| compound | space group | method | volume [Å³ per atom] |
|---|---|---|---|
| Nb18Ga11Sb | C2 | r2SCAN | 17.0 |
| W3B2 | I41/amd, #141 | r2SCAN | 11.5 |